DFT results

Calculations on Ag2CrSi (space group P4/nmm) with DFT-r2SCAN yield an E_form of -0.05 eV per atom.

Calculations on CuGaSi2 (space group Cmmm) with DFT-r2SCAN yield an E_form of -0.01 eV per atom.

With r²SCAN+rVV10, we obtain for CuZrSbO5 (space group P21/c) an E_form of -2.14 eV per atom.

Calculations on YCuNiS4 (space group P2/m) with r²SCAN+rVV10 yield an E_form of -1.07 eV per atom.

Calculations on the lanthanum nickel silver antimonide LaNi2Ag3Sb4 (space group Cm, No. 8) (no spin) with r²SCAN+rVV10 yield an E_form of -0.30 eV per atom.

Calculations on the lanthanum iron silicide LaFe4Si2 (space group P4/nmm, No. 129) with DFT-r2SCAN yield an E_form of -0.30 eV per atom.

With r²SCAN+rVV10, we obtain for MoMn3AlAs4 (space group Cm) an E_form of -0.38 eV per atom.

With DFT-r2SCAN, we obtain for ruthenium dioxide (space group I4_1/amd, No. 141) an E_form of -0.97 eV per atom. Measurements on RuO2 (P42/mnm) find a formation enthalpy of -72 kcal/mol (298 K).